- transition state 4 for H3PO4-mediated Si-N bond scission in SiF3-NHSi(CH3)3, a cluster model of SiCN, in aqueous solution, 3 further explicit waters, etchant at 1 mol/L, associative path; at this point: H transfer: B3LYP-D4/C-PCM silicon–nitrogen separation along the bond to the leaving group 1.927 Å, absolute value of the imaginary frequency 164 1/cm
- initial intermediate in the rupture of the Si-N bond of Si(NHSiH3)(NH2)2-NHSiH3, a molecular model of silicon nitride, by the H2PO4⁻ anion in water, 3 further explicit waters, etchant at 1 mol/L, associative path; at this point: adduct: B3LYP-D4/C-PCM silicon–nitrogen separation along the bond to the leaving group 1.755 Å, d(Si–O) of the new bond 1.781 Å, entering group–reaction centre–leaving group bond angle 92 °
- the third transition state in the aqueous cleavage of the Si-N bond of Si(NHSiH3)2(NH2)-NH2 (a cluster model of silicon nitride) by HO2⁻ (keeping its O-O bond), 3 further explicit waters, etchant at 1 mol/L, associative path; at this point: Si-N breaks: B3LYP-D4/C-PCM silicon–nitrogen separation along the bond to the leaving group 2.494 Å, absolute value of the imaginary frequency 128 1/cm
- third transition state in the aqueous cleavage of the Si-N bond of SiCl(OH)2-NHSiH3 (a cluster model of nitride with leftover Cl) by HF with H3PO4, 3 further explicit waters, etchant at 1 mol/L, its parts already together, associative path; at this point: Si-F forms and 2 H transfers: B3LYP-D4/C-PCM silicon–nitrogen separation along the bond to the leaving group 1.876 Å, absolute value of the imaginary frequency 122 1/cm, length of the partially formed Si-F bond 2.358 Å, ∠(incoming group···central atom–leaving group) 178 °
- first intermediate in the wet F⁻ etch of silicon nitride, cleaving the Si-N bond of the cluster model Si(OH)3-NHSiH3 in aqueous solution, 6 further explicit waters, etchant at 1 mol/L, associative path; at this point: adduct: B3LYP-D4/C-PCM silicon–nitrogen separation along the bond to the leaving group 1.736 Å, d(Si–F) of the new bond 1.783 Å, entering group–reaction centre–leaving group bond angle 88 °
- product complex of the gas-phase ligand exchange Ta((CH3)3CN)(N(CH3)2)3 + SiH2Cl2 → Ta((CH3)3CN)(N(CH3)2)2Cl + SiH2ClN(CH3)2, in the singlet electronic state: ωB97X-D3(BJ) Si–N separation for the bond created by the reaction 1.83 Å, Mayer bond order of the Si–N bond formed in the reaction 0.82
- TS4 for the aqueous cleavage of the Si-N bond in the Si(NH2)3-NH2 cluster model of silicon nitride by NH3, 3 further explicit waters, etchant at 1 mol/L, associative path; at this point: Si-N breaks: B3LYP-D4/C-PCM silicon–nitrogen separation along the bond to the leaving group 2.491 Å, absolute value of the imaginary frequency 139 1/cm
- fifth transition state in the aqueous cleavage of the Si-N bond of Si(NH2)2(OH)-NHSiH3 (a cluster model of silicon nitride) by HF, 6 further explicit waters, etchant at 1 mol/L, associative path; at this point: H transfer: B3LYP-D4/C-PCM silicon–nitrogen separation along the bond to the leaving group 1.903 Å, absolute value of the imaginary frequency 840 1/cm
- second transition state for cleavage of the Si-N bond in the silicon nitride cluster model SiF3-NHSiH3 by aqueous OH⁻, 4 further explicit waters, etchant at 1 mol/L, associative path; at this point: H transfer: B3LYP-D4/C-PCM silicon–nitrogen separation along the bond to the leaving group 1.894 Å, absolute value of the imaginary frequency 839 1/cm
- transition state 2 of the aqueous Si(NH2)2(OH)-NHSiH3 + H3PO4 reaction (Si-N cleavage, silicon nitride cluster model), 3 further explicit waters, etchant at 1 mol/L, associative path; at this point: 2 H transfers: B3LYP-D4/C-PCM silicon–nitrogen separation along the bond to the leaving group 1.727 Å, absolute value of the imaginary frequency 673 1/cm
- fourth intermediate in the aqueous cleavage of the Si-N bond of SiF3-NHSi(NH2)3 (a cluster model of silicon nitride) by F⁻, 3 further explicit waters, etchant at 1 mol/L, associative path; at this point: adduct: B3LYP-D4/C-PCM silicon–nitrogen separation along the bond to the leaving group 2.002 Å, d(Si–O) of the new bond 1.748 Å, entering group–reaction centre–leaving group bond angle 90 °
- the third transition state in the aqueous cleavage of the Si-N bond of Si(NH2)2(OH)-NHSiH3 (a cluster model of silicon nitride) by H3PO4, 1 further explicit water, etchant at 1 mol/L, associative path; at this point: H transfer: B3LYP-D4/C-PCM silicon–nitrogen separation along the bond to the leaving group 1.814 Å, absolute value of the imaginary frequency 957 1/cm
- TS3 (aq.) of Si-N hydrolysis in cluster Si(NH2)3-NH2 modelling Si3N4 under acid, H3O⁺, 4 further explicit waters, etchant at 1 mol/L, associative path; at this point: 2 H transfers: B3LYP-D4/C-PCM silicon–nitrogen separation along the bond to the leaving group 1.724 Å, absolute value of the imaginary frequency 721 1/cm
- fifth transition state in the aqueous cleavage of the Si-N bond of Si(NH2)3-NHSiH3 (a cluster model of silicon nitride) by HF with H3PO4, 3 further explicit waters, etchant at 1 mol/L, its parts already together, associative path; at this point: Si-N breaks: B3LYP-D4/C-PCM silicon–nitrogen separation along the bond to the leaving group 3.277 Å, absolute value of the imaginary frequency 72 1/cm
- fourth intermediate in the aqueous cleavage of the Si-N bond of Si(NH2)2(OH)-NHSiH3 (a cluster model of silicon nitride) by OH⁻, 6 further explicit waters, etchant at 1 mol/L, associative path; at this point: adduct: B3LYP-D4/C-PCM silicon–nitrogen separation along the bond to the leaving group 2.056 Å
- transition state of the gas-phase ligand exchange Ta(N(CH3)2)5 + SiH2Cl2 → TaH(N(CH3)2)4 + SiHCl2N(CH3)2, singlet channel, step 2 out of 2: ωB97X-D3(BJ) Si–N separation for the bond created by the reaction 1.90 Å, Mayer bond order of the Si–N bond formed in the reaction 0.71
- gas-phase ligand exchange SiH(N(CH3)2)3 + SiH2Cl2 → SiHCl(N(CH3)2)2 + SiH2ClN(CH3)2: ωB97X-D3(BJ) R_Si–N (reacting bond in reactant 1) 1.72 Å, Mayer bond order of the reacting Si-N bond in the first reactant 1.14, Si partial charge in the first reactant (Hirshfeld scheme) 0.41 e, Si–Cl bond length (reacting bond, second reactant) 2.04 Å, Mayer bond order (MBO) of the reactive Si–Cl bond in the second reactant 1.18, q_Hirshfeld(Si) in reactant 2 0.35 e
- the transition state of the gas-phase protolysis SiH(N(CH3)2)3 + PH3 → CH3N(CH3)SiH(PH2)N(CH3)CH3 + HN(CH3)2, singlet path: ωB97X-D3(BJ) interatomic distance R(Si-N) of the cleaving bond 1.88 Å, Mayer bond order (MBO) of the Si–N bond being broken 0.71, interatomic distance R(H-P) of the cleaving bond 2.20 Å, Mayer bond order (MBO) of the H–P bond being broken 0.34, r_Si–P (forming bond) 3.01 Å, BO_Mayer(Si–P) of the forming bond 0.42
- TS2 for NH3-assisted Si–N hydrolysis of Si(NHSiH3)(OH)2-NHSiH3 (Si3N4 cluster model) in water, 3 further explicit waters, etchant at 1 mol/L, associative path; at this point: H transfer: B3LYP-D4/C-PCM silicon–nitrogen separation along the bond to the leaving group 1.924 Å, absolute value of the imaginary frequency 1119 1/cm
- third transition state in the aqueous cleavage of the Si-N bond of Si(CH2SiH3)(OH)2-NHSiH3 (a cluster model of SiCN) by water (helped by NH3), 3 further explicit waters, etchant at 1 mol/L, associative path; at this point: Si-N breaks: B3LYP-D4/C-PCM silicon–nitrogen separation along the bond to the leaving group 2.386 Å, absolute value of the imaginary frequency 111 1/cm
- gas-phase reaction SiH2I2 + (CH3)2NNH2 → SiH2INHN(CH3)2 + HI: ωB97X-D3(BJ) Si–N internuclear separation for the new bond in the first-listed product 1.70 Å, first-product Mayer bond order for the newly created Si–N bond 1.21, q_Si (Hirshfeld, product 1) 0.33 e, distance between the newly bonded H and I atoms in the second product 1.61 Å, Mayer's bond order for the new hydrogen-iodine bond in the second-listed product 0.99
- the second intermediate in the aqueous cleavage of the Si-N bond of SiF3-N(SiH3)2 (a cluster model of silicon nitride) by HF, 1 further explicit water, etchant at 1 mol/L, associative path; at this point: adduct: B3LYP-D4/C-PCM silicon–nitrogen separation along the bond to the leaving group 1.952 Å
- first transition state in the aqueous cleavage of the Si-N bond of Si(SiH3)3-NHSiH3 (a cluster model of silicon-rich nitride) by HF2⁻, 3 further explicit waters, etchant at 1 mol/L, associative path; at this point: Si-F forms and H transfer: B3LYP-D4/C-PCM silicon–nitrogen separation along the bond to the leaving group 1.905 Å, absolute value of the imaginary frequency 414 1/cm, length of the partially formed Si-F bond 2.172 Å, ∠(incoming group···central atom–leaving group) 178 °
- the product complex of the gas-phase ligand exchange Cu(iPr-amd) + SiH2I2 → CuI + SiH2IN(C(CH3)(NCH(CH3)2))(CH(CH3)2), singlet; iPr-amd: N,N'-diisopropylacetamidinate: ωB97X-D3(BJ) Si–N separation for the bond created by the reaction 1.80 Å, Mayer bond order of the Si–N bond formed in the reaction 1.59
- seventh intermediate in the aqueous cleavage of the Si-N bond of Si(NH2)2F-N(SiH3)2 (a cluster model of silicon nitride) by water (helped by NH3), 3 further explicit waters, etchant at 1 mol/L, associative path; at this point: adduct: B3LYP-D4/C-PCM silicon–nitrogen separation along the bond to the leaving group 2.099 Å
- intermediate in the aqueous cleavage of the Si-N bond of Si(NHSiH3)(NH2)2-NH2 (a cluster model of silicon nitride) by HF2⁻ with NH4⁺, 3 further explicit waters, etchant at 1 mol/L, its parts already together, associative path; at this point: adduct: B3LYP-D4/C-PCM silicon–nitrogen separation along the bond to the leaving group 2.001 Å, d(Si–F) of the new bond 1.728 Å, entering group–reaction centre–leaving group bond angle 178 °
- first intermediate in the aqueous cleavage of the Si-N bond of Si(NHSiH3)(NH2)2-NHSiH3 (a cluster model of silicon nitride) by HF2⁻ with NH4⁺, 3 further explicit waters, etchant at 1 mol/L, its parts already together, associative path; at this point: adduct: B3LYP-D4/C-PCM silicon–nitrogen separation along the bond to the leaving group 1.741 Å, d(Si–F) of the new bond 1.738 Å, entering group–reaction centre–leaving group bond angle 90 °
- second transition state in the aqueous cleavage of the Si-N bond of Si(SiH3)2(NH2)-NHSiH3 (a cluster model of silicon-rich nitride) by H3PO4, 3 further explicit waters, etchant at 1 mol/L, associative path; at this point: H transfer: B3LYP-D4/C-PCM silicon–nitrogen separation along the bond to the leaving group 1.827 Å, absolute value of the imaginary frequency 1000 1/cm
- transition state of the gas-phase reaction Si(CH3)2(N(CH3)2)2 + Si(NH2)(OSiH3)3 → Si(CH3)2(NH2)(N(CH3)2) + Si(OSiH3)3(N(CH3)2), singlet path; second reactant: a molecular model of an amino group on oxide; surface modeled: silicon oxynitride: ωB97X-D3(BJ) Si-N distance (shorter breaking bond) 1.92 Å, Si-N Mayer bond order (shorter breaking bond) 0.84, Si-N distance (longer breaking bond) 2.14 Å, Si-N Mayer bond order (longer breaking bond) 0.49, silicon–nitrogen distance in the shorter forming bond 1.84 Å, Si-N Mayer bond order of the shorter forming bond 0.82
- first transition state for Si–N bond cleavage in SiF3-N(CH3)SiH3 (SiCN cluster model) by HF in water, 3 further explicit waters, etchant at 1 mol/L, associative path; at this point: Si-F forms and H transfer: B3LYP-D4/C-PCM silicon–nitrogen separation along the bond to the leaving group 1.682 Å, absolute value of the imaginary frequency 159 1/cm, length of the partially formed Si-F bond 2.424 Å, ∠(incoming group···central atom–leaving group) 81 °
- fourth intermediate in the aqueous cleavage of the Si-N bond of Si(NH2)F2-NHSiH3 (a cluster model of silicon nitride) by water (helped by NH3), 3 further explicit waters, etchant at 1 mol/L, associative path; at this point: adduct: B3LYP-D4/C-PCM silicon–nitrogen separation along the bond to the leaving group 1.837 Å
- second transition state in the aqueous cleavage of the Si-N bond of Si(NH2)2(OH)-NHSiH3 (a cluster model of silicon nitride) by acid hydrolysis with H3O⁺, 6 further explicit waters, etchant at 1 mol/L, associative path; at this point: 2 H transfers: B3LYP-D4/C-PCM silicon–nitrogen separation along the bond to the leaving group 1.731 Å, absolute value of the imaginary frequency 571 1/cm